Q: What does r²SCAN+rVV10 with spin–orbit coupling give for an adatom of Al on the S face of free-standing Janus 2H-WSSe monolayer (remark: depends on the cell's size; such values missed their lab check)?
A: The transition level above valence band (0/-1) is 2.02 eV, the transition level below conduction band (0/-1) is -0.44 eV and the transition level relative to the vacuum level (0/-1) is -3.40 eV.

Q: What does DD-RSH-CAM give for a hydrogen atom occupying a tellurium lattice site in cubic ordered Mg0.75Cd0.25Te in P-43m (an ordered alloy) (remark: spin-orbit coupling matters here, and is left out; this method missed its lab check)?
A: The transition level above valence band (+1/-1) is 2.28 eV and the transition level below conduction band (+1/-1) is 1.08 eV.

Q: What does DD-RSH-CAM give for Ca on Hf's site in HfZrO4 in P-1 (an ordered alloy)?
A: The transition level above valence band (0/-2) is 1.95 eV and the transition level below conduction band (0/-2) is 4.58 eV.

Task: estimate the r²SCAN with HSE06 band edges + a hydrogenic model with r²SCAN's band mass result for a bromine atom occupying an oxygen lattice site in orthorhombic ordered Mg0.5Zn0.5O in Pmc21 (an ordered alloy, on the 2a site with 2 Mg + 2 Zn neighbours at a mean 1.98 Å) (remark: the host's gap may be too narrow; this method missed its lab check).
Answer: transition level above valence band (+1/0) 3.78 eV and transition level below conduction band (+1/0) 0.08 eV

Task: estimate the r2SCAN meta-GGA result for a bismuth atom occupying a hafnium lattice site in tetragonal HfSiO4 in I41/amd (net spin 0 μB at charge +1 and 1 μB at charge 0) (remark: this method missed its lab check).
Answer: transition level above valence band (+1/0) 1.12 eV and transition level below conduction band (+1/0) 4.88 eV

Task: estimate the r2SCAN meta-GGA result for an yttrium atom occupying an aluminum lattice site paired with a nitrogen atom occupying an oxygen lattice site in alpha-Al2O3 (in its lowest form at each charge) (remark: its two charges lie on unlike sites or axes; not checked against measurements).
Answer: transition level above valence band (+1/0) 0.84 eV, pressure coefficient of the transition level's height above the valence band (+1/0) -2 meV/GPa and pressure coefficient of the transition level's depth below the conduction band (+1/0) 51 meV/GPa

Q: What does r²SCAN with HSE06 band edges give for an interstitial ruthenium atom in tetragonal ZrSiO4 in I41/amd (remark: a lower state may be missing; less sure for a partly filled d or f shell; an unsure finite-size correction; the host's gap may be too narrow)?
A: The transition level above valence band (+3/+2) is 1.81 eV and the transition level below conduction band (+3/+2) is 4.63 eV.

Q: What does DD-RSH-CAM give for Ba on Ga's site in zinc-blende GaP in F-43m (remark: not converged with the cell's size; this method missed its lab check)?
A: The transition level above valence band (+1/0) is 0.63 eV and the transition level below conduction band (+1/0) is 1.68 eV.

Q: What does HSE06 hybrid DFT give for a single F adatom on a free-standing WS2 (2H) monolayer at 2% biaxial compression (remark: such values missed their lab check)?
A: The transition level above valence band (+1/0) is 0.52 eV, the transition level below conduction band (+1/0) is 2.03 eV, the transition level relative to the vacuum level (+1/0) is -5.51 eV, the transition level above valence band (0/-1) is 1.20 eV, the transition level below conduction band (0/-1) is 1.35 eV and the transition level relative to the vacuum level (0/-1) is -4.83 eV.

Task: estimate the HSE06 on r²SCAN geometries result for an added Ge atom in a-Si4O5N2 (mean over cells' lowest sites) (remark: not checked against measurements; a learned potential made the glass).
Answer: transition level above valence band (+2/0) 2.23 eV

Task: estimate the DD-RSH-CAM result for interstitial Pd in Ge4SeS3 in P-1 (an ordered alloy) (remark: a lower state may be missing; less sure for a partly filled d or f shell; a charge may not be stable; this method missed its lab check).
Answer: transition level above valence band (+2/+1) 0.28 eV, transition level below conduction band (+2/+1) 1.30 eV, transition level above valence band (+1/0) 0.39 eV and transition level below conduction band (+1/0) 1.18 eV

Task: estimate the HSE06 hybrid DFT result for Na on Zn's site next to S on O's site in wurtzite ZnO in P63mc (in its lowest form at each charge) (remark: the pair may not be bound; its two charges lie on unlike sites or axes; not checked against measurements).
Answer: transition level above valence band (+1/-1) 0.94 eV, pressure coefficient of the transition level's height above the valence band (+1/-1) -10 meV/GPa and pressure coefficient of the transition level's depth below the conduction band (+1/-1) 26 meV/GPa

Q: What does DD-r²SCAN give for a nitrogen-site vacancy paired with an iron atom occupying a gallium lattice site in GaN (net spin 5 μB at charge +1 and 4 μB at charge 0)?
A: The transition level above valence band (+1/0) is 1.86 eV and the transition level below conduction band (+1/0) is 1.83 eV.

Task: estimate the r2SCAN meta-GGA result for a tin atom occupying an indium lattice site paired with a nitrogen atom occupying an oxygen lattice site in monoclinic InGaZnO4 in P2/m (with its cations ordered, on the In site with 6 O neighbours at a mean 2.19 Å and the O site with 3 In + 1 Zn neighbours at a mean 2.12 Å, net spin 2 μB at charge +2 and 1 μB at charge +1, in a metastable form at charge +1) (remark: one charge is never the lowest (negative U); the pair isn't bound at some charges; one charge would lose its carrier to a band; this method missed its lab check).
Answer: transition level above valence band (+2/+1) -0.36 eV and transition level below conduction band (+2/+1) 2.15 eV

Q: What does DD-RSH-CAM + a hydrogenic model with r²SCAN's band mass give for Br on Se's site in rhombohedral Bi2Se3 in R-3m (on the 6c site with 3 Bi neighbours at a mean 2.85 Å) (remark: spin-orbit coupling matters here, and is left out; this method missed its lab check)?
A: The transition level above valence band (+1/0) is 0.75 eV and the transition level below conduction band (+1/0) is 0.00 eV.

Task: estimate the DD-r²SCAN result for a strontium atom occupying a hafnium lattice site paired with a strontium atom occupying a hafnium lattice site in orthorhombic HfO2 in Pca21 (in its lowest form at each charge) (remark: not checked against measurements).
Answer: transition level above valence band (-1/-2) 1.58 eV, pressure coefficient of the transition level's height above the valence band (-1/-2) 11 meV/GPa and pressure coefficient of the transition level's depth below the conduction band (-1/-2) 0 meV/GPa

Q: What does DD-PBE0 on r²SCAN geometries give for an added W atom in a-HfAl2O5 (mean over cells' lowest sites) (remark: not checked against measurements; a learned potential made the glass)?
A: The transition level above valence band (+5/+4) is 3.04 eV, the transition level above valence band (+4/+3) is 4.06 eV, the transition level above valence band (+3/+2) is 4.47 eV and the transition level above valence band (+2/0) is 4.76 eV.

Task: estimate the r²SCAN with HSE06 band edges result for a chromium atom occupying a magnesium lattice site in cubic ordered Mg0.25Zn0.75Se in P-43m (an ordered alloy) (remark: less sure for a partly filled d or f shell; the host's gap may be too narrow; this method missed its lab check).
Answer: transition level above valence band (+1/0) 0.96 eV, transition level below conduction band (+1/0) 1.68 eV, transition level above valence band (0/-1) 2.23 eV and transition level below conduction band (0/-1) 0.41 eV

Task: estimate the HSEsol result for a tantalum atom occupying a tin lattice site paired with a gallium atom occupying a tin lattice site in tetragonal rutile SnO2 (in its lowest form at each charge) (remark: not checked against measurements).
Answer: transition level above valence band (+1/0) 0.25 eV, pressure coefficient of the transition level's height above the valence band (+1/0) -7 meV/GPa and pressure coefficient of the transition level's depth below the conduction band (+1/0) 60 meV/GPa

Task: estimate the HSE06 hybrid DFT result for an interstitial manganese atom in hexagonal La2O3 in P-3m1 (remark: a lower state may be missing; less sure for a partly filled d or f shell; r2SCAN misplaces the host's 4f levels; the host's gap may be too narrow; this method missed its lab check).
Answer: transition level above valence band (+4/+3) 1.08 eV, transition level below conduction band (+4/+3) 4.15 eV, transition level above valence band (+3/+2) 1.90 eV, transition level below conduction band (+3/+2) 3.34 eV, transition level above valence band (+2/+1) 4.08 eV and transition level below conduction band (+2/+1) 1.16 eV

Q: What does r2SCAN meta-GGA give for Al on Si's site next to C on Si's site in β-Si3N4 in P63/m (net spin 1 μB at charge 0 and 0 μB at charge -1, in a metastable form at charge -1) (remark: this method missed its lab check)?
A: The transition level above valence band (0/-1) is 1.13 eV and the transition level below conduction band (0/-1) is 3.86 eV.

Task: estimate the HSE06 hybrid DFT result for a zinc-site vacancy paired with a silver atom occupying a zinc lattice site in zinc-blende ZnS (in its lowest form at each charge) (remark: not checked against measurements).
Answer: transition level above valence band (-1/-2) 1.58 eV, pressure coefficient of the transition level's height above the valence band (-1/-2) -29 meV/GPa and pressure coefficient of the transition level's depth below the conduction band (-1/-2) 92 meV/GPa

Q: What does HISS give for a silicon-site vacancy paired with a germanium atom occupying a silicon lattice site in 4H-SiC (on the hexagonal site of Si and the hexagonal site of Si, net spin 3 μB at charge -1 and 2 μB at charge -2, in a metastable form at charge -2) (remark: the spin is unsure; the pair isn't bound at some charges; this method missed its lab check)?
A: The transition level above valence band (-1/-2) is 2.86 eV and the transition level below conduction band (-1/-2) is 0.82 eV.

Task: estimate the HSE06 hybrid DFT result for an aluminum atom occupying an yttrium lattice site paired with an aluminum atom occupying an yttrium lattice site in C-type Y2O3 (in its lowest form at each charge) (remark: not checked against measurements).
Answer: transition level above valence band (0/-1) 5.22 eV, pressure coefficient of the transition level's height above the valence band (0/-1) 38 meV/GPa and pressure coefficient of the transition level's depth below the conduction band (0/-1) -9 meV/GPa